Calculations on gaseous SeCl(OMe) with PBE0-D3(BJ) yield an electric dipole moment of 1.85 D, a HOMO energy, E_HOMO of -6.70 eV, a calculated HOMO/LUMO gap, ΔEH-L of 4.71 eV, a zero-point vibrational correction of 113.7 kJ mol⁻¹, a standard molar entropy S°_m(298 K) of 333 J/(mol K) and a strongest IR band position (harmonic) of 1055 cm-1.
Calculations on an isolated pair of neutral Ge and Zr atoms (lowest electronic state found, positive if the Zr end is positive) with scalar-relativistic r2SCAN yield a dipole moment at R = 0.7 Å of 4.33 D, a dipole moment at R = 0.8 Å of 4.66 D, a dipole moment at R = 0.9 Å of 4.78 D, a dipole moment at R = 1 Å of 4.71 D, a dipole moment at R = 1.1 Å of 4.56 D and a dipole moment at R = 1.2 Å of 4.39 D.
With PBE0-D3(BJ), we obtain for gaseous PMe2(NCO) an electric dipole moment of 3.08 D, a HOMO energy, E_HOMO of -6.79 eV, a calculated HOMO/LUMO gap, ΔEH-L of 6.44 eV, a zero-point vibrational correction of 234.3 kJ mol⁻¹, a standard molar entropy S°_m(298 K) of 360 J/(mol K) and a strongest IR band position (harmonic) of 2378 cm-1.
Calculations on gaseous Si(OH)(OEt)2 (name: diethoxo(hydroxo)silicon) with ωB97M-V without VV10//ωB97X-D3(BJ) yield a μ of 0.82 D.
Calculations on gaseous ZnCp2 (name: bis(cyclopentadienyl)zinc) with ωB97M-V without VV10//ωB97X-D3(BJ) yield a μ of 1.68 D.
Calculations on gaseous InClBr2 (name: dibromochloroindium) with ωB97M-V without VV10//ωB97X-D3(BJ) yield a μ of 0.47 D.
With ωB97M-V without VV10//ωB97X-D3(BJ), we obtain for gaseous ClO2 (name: chlorine dioxide) a μ of 1.93 D.
With ωB97M-V without VV10//ωB97X-D3(BJ), we obtain for gaseous NiF (name: nickel monofluoride) a μ of 5.29 D.
With ωB97X-D3(BJ), we obtain for gaseous Ru(HCOO)Cp a dipole moment μ of 1.80 D.
Calculations on a free pair of neutral krypton and hafnium atoms (lowest-energy state found, μ > 0 for Hf(δ+) polarity) with scalar-relativistic r2SCAN yield a dipole moment at R = 1.4 Å of -0.24 D, a dipole moment at R = 1.5 Å of -0.37 D, a dipole moment at R = 1.6 Å of -0.66 D, a dipole moment at R = 1.8 Å of -1.91 D, a dipole moment at R = 2 Å of -2.52 D and a dipole moment at R = 2.2 Å of -2.94 D.
Calculations on gaseous Ru(CO)3(NH3) (name: amminetricarbonylruthenium) with ωB97M-V without VV10//ωB97X-D3(BJ) yield a μ of 6.27 D.
With PBE0-D3(BJ), we obtain for gaseous HfF3 a dipole moment μ of 0.00 D, a HOMO eigenvalue of -6.08 eV, a calculated energy gap between the HOMO and LUMO of 3.48 eV, a vibrational energy at 0 K of 14.0 kJ mol⁻¹ and a S° at 298 K of 318 J/(mol K).
With ωB97X-D3(BJ), we obtain for gaseous MoH(O)(SiH3O)(acac)2 (acac: acetylacetonate) a dipole moment μ of 5.91 D.
With ωB97M-V without VV10//ωB97X-D3(BJ), we obtain for gaseous InH2(OEt) (name: ethoxodihydridoindium) a μ of 1.54 D.
Calculations on a free pair of neutral lithium and xenon atoms (lowest-energy state found, μ > 0 for Xe(δ+) polarity) with scalar-relativistic r2SCAN yield a dipole moment at R = 2.4 Å of 4.22 D, a dipole moment at R = 2.6 Å of 3.82 D, a dipole moment at R = 2.8 Å of 3.29 D, a dipole moment at R = 3 Å of 2.72 D, a dipole moment at R = 3.25 Å of 2.00 D and a dipole moment at R = 3.5 Å of 1.36 D.
With ωB97M-V without VV10//ωB97X-D3(BJ), we obtain for gaseous AlH2(CF3) (name: dihydrido(trifluoromethyl)aluminium) a μ of 2.46 D.